Relaxed structures from a DFT study of Be on B's site next to interstitial H in BN (F-43m)

They can include metastable forms and reference structures, such as a clean host or a free molecule. Learned potentials proposed many of the starting structures, and made any amorphous part.

A periodic cell (B127BeHN128), relaxed in HSE06:
257
Lattice="-7.1926 7.1926 7.1926 7.1926 -7.1926 7.1926 7.1926 7.1926 -7.1926" pbc="T T T"
B 7.192 5.395 -5.395
N 4.495 4.496 -4.496
N 8.093 4.498 -4.497
N 6.296 6.296 -4.497
B 7.193 3.598 -3.598
B 5.395 5.396 -3.598
N 11.685 2.698 -2.699
N 6.294 4.497 -2.7
N 4.495 6.296 -2.701
N 2.697 8.091 -2.697
N 4.495 9.888 -2.699
B 10.787 1.799 -1.799
B 5.395 3.598 -1.802
B 8.991 3.597 -1.8
B 3.597 5.398 -1.803
B 7.194 5.396 -1.8
B 1.8 7.191 -1.796
B 5.394 7.194 -1.8
B 3.596 8.989 -1.799
N 8.09 0.9 -0.899
N 11.686 0.9 -0.9
N 2.689 2.694 -0.909
N 6.301 2.697 -0.91
N 9.888 2.697 -0.9
N 0.899 4.493 -0.899
N 4.494 4.504 -0.91
N 8.093 4.497 -0.901
N 2.698 6.293 -0.899
N 6.294 6.296 -0.901
N 0.905 8.09 -0.892
N 4.494 8.091 -0.9
N 2.697 9.889 -0.9
B 1.736 1.794 -0.062
B 7.19 0.001 0.002
B 10.787 0.003 0.003
B 5.406 1.806 -0.005
B 8.989 1.798 0
B 12.584 1.798 -0.002
B 3.603 3.609 -0.005
B 7.195 3.598 -0.003
B 10.788 3.594 0.001
B 1.798 5.393 0.002
B 5.395 5.398 -0.003
B 0.002 7.191 0.004
B 3.596 7.192 0
B 1.8 8.989 0.003
B 5.391 8.991 0.001
B -0.002 10.787 0.001
B 3.595 10.787 -0.002
B 1.795 12.577 -0.007
N 2.625 0.828 0.765
H 3.345 1.548 0.806
N 0.901 -0.896 0.895
N 8.09 -0.898 0.901
N 11.687 -0.898 0.9
N 6.293 0.899 0.901
N 9.888 0.9 0.9
N 13.485 0.898 0.897
N 0.896 2.691 0.893
N 4.536 2.739 0.857
N 8.091 2.697 0.898
N 11.687 2.695 0.899
N -0.9 4.494 0.899
N 2.697 4.495 0.901
N 6.303 4.506 0.897
N 9.889 4.494 0.899
N 0.899 6.293 0.901
N 4.494 6.293 0.898
N -0.899 8.091 0.9
N 2.697 8.091 0.9
N 6.291 8.092 0.899
N 0.899 9.89 0.9
N 4.492 9.89 0.899
N -0.899 11.689 0.9
N 2.695 11.687 0.897
B 10.788 -1.797 1.798
B 1.796 -0.001 1.813
B 5.401 -0.005 1.814
B 8.989 0 1.799
B 12.586 0 1.798
B -0.001 1.798 1.796
B 7.192 1.797 1.8
B 10.788 1.797 1.797
B -1.798 3.594 1.797
B 1.792 3.604 1.814
B 5.408 3.611 1.792
B 8.99 3.594 1.796
B -0.005 5.398 1.8
B 3.594 5.395 1.8
B 7.196 5.398 1.796
B 1.797 7.192 1.799
B 5.392 7.192 1.796
B 0 8.991 1.798
B 3.594 8.991 1.797
B -1.798 10.79 1.798
B 1.797 10.789 1.798
Be 3.765 1.968 2.068
N 4.493 -2.696 2.697
N 2.704 -0.892 2.696
N 6.305 -0.913 2.699
N 9.889 -0.899 2.697
N 0.906 0.906 2.696
N 8.092 0.897 2.699
N 11.688 0.899 2.696
N -0.899 2.696 2.697
N 6.297 2.695 2.702
N 9.889 2.694 2.695
N 0.884 4.507 2.699
N 4.493 4.5 2.702
N 8.091 4.494 2.695
N -0.903 6.296 2.696
N 2.695 6.294 2.699
N 6.291 6.294 2.695
N 0.898 8.092 2.697
N 4.491 8.092 2.695
N -0.899 9.891 2.697
N 2.696 9.89 2.696
N 4.564 0.835 2.774
N 2.632 2.766 2.774
B 3.594 -3.595 3.595
B 1.8 -1.795 3.597
B 5.396 -1.802 3.601
B 8.991 -1.799 3.595
B 0.002 0.003 3.597
B 3.616 -0.006 3.617
B 7.198 -0.006 3.601
B 10.789 0.001 3.595
B -1.798 1.797 3.595
B 1.791 1.818 3.617
B 5.42 1.778 3.627
B 8.99 1.796 3.596
B -0.005 3.599 3.601
B 3.575 3.623 3.627
B 7.193 3.595 3.597
B 10.788 3.59 3.591
B -1.799 5.393 3.593
B 1.792 5.4 3.601
B 5.392 5.395 3.597
B 8.989 5.389 3.589
B -0.002 7.194 3.595
B 3.593 7.193 3.596
B 7.187 7.192 3.589
B -1.799 8.991 3.594
B 1.798 8.991 3.595
B 5.388 8.991 3.591
N 2.697 -2.696 4.495
N 6.294 -2.701 4.497
N 9.889 -2.697 4.492
N 0.901 -0.897 4.495
N 4.498 -0.915 4.515
N 8.095 -0.903 4.498
N -0.899 0.9 4.495
N 2.699 0.902 4.503
N 6.314 0.894 4.519
N 0.882 2.701 4.515
N 4.496 2.699 4.506
N 8.093 2.695 4.497
N -0.904 4.497 4.497
N 2.691 4.517 4.519
N 6.292 4.494 4.496
N 9.889 4.486 4.485
N -2.699 6.29 4.489
N 0.895 6.298 4.498
N 4.493 6.295 4.497
N 8.086 6.288 4.486
N -0.9 8.092 4.492
N 2.695 8.092 4.495
N 6.283 8.091 4.485
N -2.699 9.889 4.493
N 0.901 9.891 4.492
B 5.391 -3.597 5.394
B 8.987 -3.594 5.387
B 3.598 -1.803 5.402
B 7.193 -1.8 5.396
B 1.8 0.003 5.397
B 5.399 -0.006 5.405
B -0.006 1.801 5.402
B 3.596 1.799 5.4
B 7.201 1.795 5.405
B -1.8 3.594 5.394
B 1.791 3.602 5.405
B 5.394 3.596 5.399
B 8.99 3.592 5.392
B -3.598 5.377 5.375
B -0.003 5.396 5.396
B 3.592 5.404 5.405
B 7.188 5.391 5.391
B -1.797 7.19 5.387
B 1.796 7.195 5.397
B 5.389 7.193 5.392
B -3.6 8.988 5.384
B 0.003 8.992 5.39
N 6.289 -4.496 6.29
N 4.494 -2.702 6.298
N 2.697 -0.9 6.296
N 6.296 -0.903 6.3
N 0.897 0.9 6.296
N 4.497 0.898 6.298
N -0.905 2.697 6.298
N 2.695 2.699 6.298
N 6.295 2.697 6.298
N -2.699 4.492 6.29
N 0.894 4.499 6.3
N 4.494 4.497 6.298
N 8.088 4.492 6.291
N -4.502 6.263 6.259
N -0.902 6.294 6.293
N 2.695 6.3 6.3
N 6.289 6.291 6.291
N -2.701 8.084 6.284
B -3.602 7.131 7.13
B 7.189 -3.596 7.191
B 1.799 -1.798 7.192
B 5.394 -1.801 7.195
B 0 0.001 7.192
B 3.596 -0.001 7.194
B 1.797 1.799 7.194
B 5.395 1.798 7.195
B -0.004 3.597 7.195
B 3.595 3.597 7.195
B -1.799 5.392 7.191
B 1.796 5.397 7.196
B 5.392 5.394 7.194
B 7.182 7.19 7.186
N 0.9 -0.897 8.091
N 4.495 -0.9 8.092
N 2.697 0.9 8.092
N 0.897 2.697 8.092
N 4.495 2.698 8.093
N -0.902 4.495 8.092
N 2.696 4.496 8.093
N -2.705 6.291 8.085
B 3.596 -1.8 8.989
B 1.798 0.001 8.988
B 5.393 0 8.99
B -0.003 1.799 8.989
B 3.596 1.798 8.99
B -1.801 3.597 8.99
B 1.798 3.596 8.99
B -3.597 5.395 8.989
B 0.002 5.39 8.993
N 4.495 -2.7 9.887
N 2.696 -0.901 9.887
N 0.896 0.899 9.887
N 4.494 0.899 9.888
N -0.903 2.698 9.887
N 2.697 2.697 9.888
N 0.901 4.492 9.889
B 3.595 -0.003 10.783
B 1.795 1.798 10.783
B -0.002 3.596 10.786
B 3.596 3.597 10.787
N 2.693 0.896 11.681
N 0.894 2.697 11.682
B 1.788 -0.009 12.566
B -0.019 1.797 12.568
N 0.867 0.893 13.452

A periodic cell (B127BeHN128, charge -2), relaxed in HSE06:
257
Lattice="-7.1926 7.1926 7.1926 7.1926 -7.1926 7.1926 7.1926 7.1926 -7.1926" pbc="T T T"
N 6.293 6.294 -4.5
B 3.599 3.597 -3.596
B 5.4 5.399 -3.602
B 3.6 7.197 -3.6
N 6.304 4.501 -2.709
N 4.5 6.302 -2.707
N 2.699 8.093 -2.7
B 7.197 1.805 -1.803
B 1.804 3.589 -1.802
B 5.407 3.604 -1.809
B 8.995 3.598 -1.802
B 3.606 5.4 -1.805
B 7.2 5.401 -1.806
B 1.804 7.191 -1.796
B 5.4 7.199 -1.805
B 3.598 8.993 -1.8
N 4.492 0.902 -0.901
N 8.092 0.906 -0.894
N 2.701 2.693 -0.947
N 6.317 2.704 -0.922
N 9.89 2.697 -0.899
N 0.904 4.49 -0.895
N 4.519 4.516 -0.933
N 8.1 4.5 -0.905
N 2.703 6.301 -0.907
N 6.303 6.303 -0.907
N 0.905 8.089 -0.894
N 4.498 8.095 -0.902
N 2.697 9.889 -0.899
B 7.186 0.006 0.007
B 10.785 0 0
B 1.79 1.762 -0.011
B 5.407 1.82 -0.001
B 8.988 1.801 0.001
B 12.587 1.793 -0.002
B -0.003 3.587 0.012
B 3.632 3.604 -0.011
B 7.197 3.603 -0.007
B 1.807 5.397 0.012
B 5.404 5.401 -0.009
B 0.005 7.185 0.01
B 3.6 7.192 -0.002
B 1.8 8.987 0.002
B 1.791 12.582 -0.007
N 2.639 0.793 0.838
N 4.601 2.755 0.838
N 8.092 -0.899 0.903
N 6.3 0.898 0.902
N 9.889 0.9 0.9
N 13.476 0.888 0.894
N 0.841 2.659 0.868
H 2.733 2.661 0.928
N 8.094 2.7 0.898
N 11.687 2.695 0.899
N -0.902 4.495 0.906
N 6.316 4.518 0.893
N 2.735 4.553 0.868
N 0.899 6.296 0.906
N 4.506 6.303 0.894
N -0.899 8.092 0.902
N 2.699 8.092 0.899
N 0.9 9.888 0.899
N 4.493 9.89 0.9
N 2.694 11.685 0.898
N 0.876 13.463 0.893
B 2.06 3.333 1.582
B 3.596 -1.793 1.8
B 7.195 -1.802 1.804
B 1.797 -0.011 1.778
B 5.393 0.001 1.819
B 8.989 0 1.799
B 12.587 -0.001 1.793
B -0.005 1.801 1.797
Be 3.584 1.81 1.791
B 7.187 1.798 1.8
B 10.79 1.798 1.797
B -1.791 3.597 1.802
B 5.405 3.597 1.778
B 8.989 3.595 1.796
B 0.012 5.382 1.835
B 3.592 5.399 1.797
B 7.197 5.399 1.791
B -1.801 7.195 1.806
B 1.797 7.185 1.802
B 5.395 7.192 1.793
B 0.001 8.988 1.799
B 3.595 8.989 1.797
B 1.799 10.79 1.796
B -0.006 12.582 1.791
N 4.497 -2.7 2.7
N 2.699 -0.906 2.699
N 6.31 -0.916 2.703
N 9.891 -0.898 2.696
N 4.553 0.841 2.75
N 0.898 0.902 2.695
N 8.094 0.897 2.7
N 11.688 0.901 2.694
N -0.904 2.701 2.701
N 6.3 2.694 2.699
N 9.89 2.696 2.695
N -2.7 4.496 2.699
N 4.492 4.496 2.695
N 8.092 4.493 2.693
N -0.919 6.313 2.703
N 2.692 6.298 2.701
N 6.293 6.293 2.693
N 0.898 8.093 2.699
N 4.493 8.091 2.694
N -0.897 9.89 2.694
N 2.698 9.889 2.695
N 0.901 11.687 2.693
N 2.67 2.723 2.836
N 0.835 4.558 2.759
B 3.597 -3.597 3.595
B 1.805 -1.793 3.592
B 5.4 -1.802 3.603
B 8.995 -1.8 3.598
B 0.008 0.01 3.588
B 3.617 0.003 3.596
B 7.196 -0.007 3.603
B -1.793 1.807 3.594
B 1.798 1.822 3.616
B 5.391 1.777 3.596
B 8.99 1.796 3.595
B 0.01 3.629 3.59
B 3.572 3.596 3.616
B 7.187 3.589 3.592
B -1.801 5.401 3.604
B 1.764 5.383 3.59
B 5.384 5.385 3.588
B 8.988 5.388 3.59
B -0.007 7.195 3.604
B 3.587 7.186 3.594
B 7.187 7.187 3.59
B -1.798 8.994 3.597
B 1.799 8.99 3.594
B 5.39 8.987 3.592
B 0.006 10.792 3.59
N 2.701 -2.699 4.496
N 6.298 -2.704 4.5
N 9.894 -2.693 4.489
N 0.904 -0.896 4.492
N 4.501 -0.916 4.512
N 8.098 -0.904 4.5
N -0.898 0.904 4.494
N 2.7 0.892 4.51
N 6.31 0.892 4.512
N -2.7 2.699 4.496
N 0.877 2.705 4.521
N 4.502 2.693 4.51
N 8.093 2.693 4.496
N -0.921 4.503 4.516
N 2.689 4.516 4.521
N 6.29 4.489 4.492
N 9.887 4.488 4.488
N -2.705 6.296 4.497
N 0.89 6.315 4.516
N 4.49 6.292 4.494
N 8.085 6.282 4.483
N -0.902 8.099 4.497
N 2.695 8.094 4.496
N 6.284 8.087 4.486
N -2.691 9.893 4.486
N 0.906 9.892 4.488
N 4.493 9.887 4.493
B 5.396 -3.603 5.396
B 3.604 -1.803 5.399
B 7.201 -1.807 5.404
B 1.807 0.003 5.393
B 5.402 -0.008 5.401
B -0.003 1.81 5.397
B 3.598 1.796 5.393
B 7.197 1.79 5.399
B -1.804 3.604 5.4
B 1.79 3.603 5.395
B 5.39 3.587 5.393
B 8.988 3.592 5.391
B -3.604 5.389 5.39
B -0.01 5.404 5.4
B 3.583 5.397 5.397
B 7.185 5.386 5.387
B -1.807 7.201 5.402
B 1.789 7.197 5.4
B 5.387 7.186 5.388
B -3.597 8.991 5.388
B 3.594 8.988 5.393
N 6.285 -4.502 6.286
N 4.497 -2.704 6.299
N 2.701 -0.902 6.297
N 6.299 -0.906 6.302
N 0.9 0.902 6.295
N 4.5 0.894 6.3
N -0.906 2.7 6.302
N 2.696 2.698 6.298
N 6.296 2.693 6.297
N -2.705 4.495 6.299
N 0.892 4.502 6.303
N 4.492 4.493 6.295
N 8.086 4.487 6.288
N -4.503 6.269 6.271
N -0.906 6.3 6.302
N 2.694 6.3 6.302
N 6.283 6.284 6.286
N 4.491 8.089 6.291
B 3.599 -3.599 7.194
B 1.803 -1.796 7.191
B 5.402 -1.804 7.203
B 0.005 0.006 7.188
B 3.6 -0.002 7.194
B -1.799 1.802 7.193
B 1.799 1.8 7.191
B 5.396 1.793 7.194
B -3.6 3.598 7.194
B -0.003 3.6 7.195
B 3.594 3.594 7.191
B 7.19 3.591 7.191
B -1.805 5.4 7.2
B 1.794 5.397 7.195
B 5.388 5.388 7.188
B -3.619 7.179 7.192
B 7.185 7.182 7.183
N 2.698 -2.699 8.092
N 0.906 -0.893 8.09
N 4.495 -0.9 8.095
N -0.897 0.902 8.091
N 2.699 0.9 8.092
N 0.899 2.698 8.093
N 4.494 2.695 8.092
N -0.9 4.494 8.096
N 2.696 4.495 8.093
N 6.287 4.488 8.09
N -2.697 6.287 8.095
N 4.492 6.291 8.091
B 3.598 -1.8 8.992
B 1.8 0.001 8.989
B 0 1.798 8.989
B 3.595 1.798 8.992
B -1.799 3.597 8.992
B 1.799 3.595 8.992
B 5.393 3.593 8.989
B 3.595 5.394 8.989
N 2.696 -0.902 9.887
N 0.897 0.897 9.887
N 4.49 0.904 9.89
N -0.901 2.695 9.888
N 2.697 2.697 9.889
N 0.903 4.49 9.891
N 4.496 4.496 9.887
B 3.597 -3.598 10.786
B 3.593 -0.001 10.789
B 1.796 1.795 10.789
B 0.001 3.592 10.791
N 2.693 0.892 11.679
N 0.894 2.693 11.681
B 1.79 -0.013 12.576
B -0.007 1.788 12.58
N 0.878 0.875 13.453

A periodic cell (B127BeHN128), relaxed in DD-r2SCAN (22.4% exact exchange):
257
Lattice="-7.1836 7.1836 7.1836 7.1836 -7.1836 7.1836 7.1836 7.1836 -7.1836" pbc="T T T"
B 7.183 5.388 -5.388
B 5.387 7.184 -5.387
N 4.49 4.491 -4.49
N 8.083 4.493 -4.49
N 6.288 6.288 -4.49
N 4.489 8.082 -4.49
B 7.184 3.594 -3.593
B 5.388 5.39 -3.593
B 3.592 7.184 -3.592
N 11.67 2.695 -2.695
N 6.287 4.492 -2.696
N 4.49 6.288 -2.697
N 2.694 8.081 -2.693
N 4.489 9.875 -2.695
B 10.773 1.797 -1.796
B 5.389 3.594 -1.799
B 8.98 3.593 -1.797
B 3.593 5.391 -1.8
B 7.185 5.39 -1.797
B 1.798 7.182 -1.793
B 5.388 7.185 -1.797
B 3.592 8.978 -1.796
N 8.08 0.899 -0.897
N 11.671 0.899 -0.898
N 2.685 2.691 -0.907
N 6.293 2.694 -0.908
N 9.876 2.694 -0.898
N 0.898 4.488 -0.897
N 4.489 4.499 -0.908
N 8.083 4.492 -0.899
N 2.694 6.285 -0.897
N 6.286 6.288 -0.899
N 0.903 8.081 -0.891
N 4.489 8.081 -0.898
N 2.694 9.877 -0.898
B 1.733 1.792 -0.062
B 7.181 0.002 0.003
B 10.773 0.003 0.003
B 5.399 1.805 -0.003
B 8.978 1.797 0.001
B 12.568 1.796 -0.001
B 3.599 3.604 -0.003
B 7.187 3.594 -0.003
B 10.775 3.59 0.002
B 1.796 5.386 0.003
B 5.389 5.392 -0.003
B 0.002 7.182 0.004
B 3.591 7.183 0.001
B 1.798 8.978 0.003
B 5.384 8.98 0.002
B -0.002 10.774 0.002
B 3.591 10.774 -0.001
B 1.792 12.561 -0.006
N 2.621 0.826 0.765
H 3.335 1.54 0.813
N 0.9 -0.895 0.895
N 8.08 -0.897 0.9
N 11.673 -0.897 0.9
N 6.285 0.899 0.901
N 9.876 0.899 0.9
N 13.468 0.897 0.896
N 0.895 2.687 0.892
N 4.531 2.736 0.857
N 8.081 2.694 0.898
N 11.672 2.692 0.899
N -0.899 4.488 0.899
N 2.693 4.49 0.901
N 6.295 4.501 0.897
N 9.877 4.489 0.898
N 0.898 6.285 0.9
N 4.489 6.286 0.898
N -0.898 8.082 0.9
N 2.694 8.081 0.9
N 6.283 8.082 0.898
N 0.898 9.878 0.9
N 4.487 9.878 0.899
N -0.898 11.675 0.899
N 2.692 11.673 0.896
B 3.591 -1.795 1.795
B 7.186 -1.799 1.799
B 10.774 -1.795 1.797
B 1.793 -0.002 1.812
B 5.394 -0.004 1.813
B 8.978 0 1.797
B 0 1.796 1.795
B 7.183 1.795 1.798
B 10.774 1.795 1.796
B -1.796 3.59 1.796
B 1.791 3.599 1.813
B 5.402 3.607 1.79
B 8.979 3.59 1.795
B -0.005 5.391 1.799
B 3.59 5.389 1.798
B 7.187 5.392 1.794
B -1.797 7.184 1.796
B 1.795 7.183 1.797
B 5.385 7.184 1.795
B 0 8.98 1.797
B 3.589 8.98 1.796
B -1.796 10.776 1.797
B 1.795 10.776 1.796
Be 3.762 1.967 2.066
N 4.488 -2.692 2.694
N 2.7 -0.89 2.694
N 6.297 -0.911 2.696
N 9.877 -0.898 2.694
N 0.905 0.905 2.694
N 8.082 0.897 2.696
N -0.898 2.693 2.694
N 6.289 2.693 2.699
N 9.877 2.691 2.692
N 0.883 4.502 2.696
N 4.487 4.495 2.699
N 8.081 4.489 2.692
N -0.902 6.288 2.694
N 2.691 6.287 2.696
N 6.283 6.286 2.692
N 0.897 8.082 2.694
N 4.486 8.082 2.692
N -0.898 9.879 2.694
N 2.693 9.878 2.694
N 4.557 0.836 2.771
N 2.63 2.762 2.771
B 3.59 -3.59 3.592
B 10.775 -3.591 3.591
B 1.798 -1.793 3.593
B 5.39 -1.799 3.597
B 8.98 -1.797 3.592
B 0.002 0.003 3.593
B 3.611 -0.005 3.612
B 7.189 -0.005 3.598
B -1.796 1.795 3.592
B 1.789 1.817 3.612
B 5.413 1.776 3.623
B 8.979 1.794 3.593
B -0.005 3.595 3.597
B 3.57 3.619 3.623
B 7.184 3.591 3.594
B 10.775 3.586 3.587
B -1.797 5.387 3.59
B 1.789 5.394 3.598
B 5.385 5.389 3.594
B 8.978 5.383 3.585
B -0.002 7.185 3.592
B 3.589 7.184 3.593
B 7.178 7.183 3.585
B -1.797 8.98 3.591
B 1.796 8.981 3.591
B 5.381 8.98 3.587
N 2.694 -2.693 4.49
N 6.286 -2.697 4.492
N 9.877 -2.693 4.488
N 0.9 -0.895 4.49
N 4.493 -0.913 4.51
N 8.085 -0.901 4.493
N -0.898 0.899 4.49
N 2.696 0.901 4.498
N 6.306 0.893 4.514
N 0.882 2.698 4.51
N 4.49 2.696 4.501
N 8.083 2.692 4.492
N -0.902 4.491 4.492
N 2.688 4.512 4.514
N 6.284 4.489 4.491
N 9.876 4.48 4.48
N -2.695 6.282 4.484
N 0.894 6.29 4.493
N 4.487 6.288 4.492
N 8.075 6.281 4.481
N -0.899 8.082 4.488
N 2.692 8.083 4.491
N 6.275 8.082 4.48
N -2.695 9.877 4.488
N 0.899 9.879 4.487
B 5.385 -3.592 5.388
B 8.976 -3.589 5.382
B 3.594 -1.801 5.396
B 7.184 -1.798 5.39
B 1.798 0.003 5.391
B 5.392 -0.006 5.399
B -0.006 1.799 5.396
B 3.592 1.797 5.394
B 7.192 1.793 5.399
B -1.798 3.59 5.388
B 1.789 3.598 5.399
B 5.387 3.592 5.393
B 8.979 3.588 5.386
B -3.594 5.37 5.369
B -0.003 5.389 5.39
B 3.588 5.397 5.399
B 7.179 5.385 5.385
B -1.794 7.182 5.382
B 1.793 7.187 5.391
B 5.382 7.184 5.386
B -3.596 8.977 5.378
B 0.002 8.981 5.384
N 6.281 -4.49 6.283
N 4.489 -2.698 6.291
N 2.694 -0.898 6.289
N 6.288 -0.902 6.293
N 0.896 0.899 6.289
N 4.491 0.897 6.291
N -0.904 2.694 6.291
N 2.692 2.696 6.291
N 6.287 2.694 6.291
N -2.696 4.486 6.283
N 0.893 4.494 6.293
N 4.489 4.492 6.291
N 8.078 4.486 6.284
N -4.496 6.255 6.252
N -0.901 6.287 6.286
N 2.692 6.292 6.293
N 6.281 6.283 6.284
N -2.698 8.074 6.277
B -3.597 7.122 7.122
B 7.18 -3.591 7.183
B 1.796 -1.795 7.184
B 5.387 -1.799 7.187
B 0 0.002 7.184
B 3.592 0 7.186
B 1.794 1.797 7.186
B 5.388 1.796 7.187
B -0.004 3.593 7.187
B 3.59 3.593 7.187
B -1.797 5.385 7.183
B 1.793 5.391 7.188
B 5.385 5.387 7.185
B 7.172 7.181 7.177
N 0.899 -0.895 8.082
N 4.489 -0.899 8.083
N 2.694 0.899 8.083
N 0.896 2.695 8.083
N 4.49 2.695 8.084
N -0.901 4.49 8.083
N 2.693 4.491 8.084
N -2.702 6.284 8.076
B 3.591 -1.798 8.979
B 1.796 0.001 8.978
B -0.003 1.797 8.978
B 3.591 1.797 8.98
B -1.799 3.593 8.98
B 1.795 3.592 8.98
N 4.489 -2.696 9.876
N 2.693 -0.9 9.875
N 0.895 0.898 9.875
N 4.488 0.898 9.877
N -0.902 2.695 9.876
N 2.693 2.694 9.877
N 0.9 4.487 9.877
B 3.591 -0.002 10.771
B 1.792 1.796 10.771
B -0.002 3.592 10.773
N 2.689 0.895 11.667
N 0.893 2.694 11.668
B 1.786 -0.009 12.55
B -0.019 1.795 12.553
N 0.866 0.893 13.436
